Computed values

Task: estimate the r2SCAN result for Sr3In2UO9 (P2_1/c, #14).
Answer: net spin moment 0.00 μB/atom

Task: estimate the r²SCAN+rVV10 result for Sr3Al2O6 (R-3m).
Answer: volume per atom 15.2 Å3/atom